DFT results

Within r2SCAN+D3(BJ), a neutral Al interstitial in Mg14CuAl (P-6m2) (48-atom cell, from the pure elements) (remark: doubtful: it includes the strain energy of another functional's geometry) is found to have a formation energy of 0.29 eV.

Within HSE06 hybrid DFT, the point defect Sn<sub>As</sub> in orthorhombic InGa<sub>3</sub>P<sub>2</sub>As<sub>2</sub> (Amm2, no. 38) (1 in every 8 substituted) is found to have a calculated widest band gap in the vicinity of the Fermi level of 0.598 eV and a calculated ε(lowest unoccupied) − ε(highest occupied) of 0.000 eV.

monoclinic Fe<sub>3</sub>Co<sub>2</sub>Pt<sub>4</sub> (C2/m, no. 12) was studied in DFT (PBEsol), where its near-Fermi-level density of states (DOS, window half-width ≈ 0.4 eV) equals 0.921 states/eV per atom, its degree of spin polarisation around E<sub>F</sub> equals -42.90 % and its largest atomic spin magnetic moment equals 2.959 μ_B.

Within HSE06 hybrid DFT, a neutral Mg-on-Ag antisite in MgAg2GeTe4 (I-42m) (32-atom cell, from the pure elements) (remark: doubtful: it includes the strain energy of another functional's geometry) is found to have a formation energy of -0.86 eV.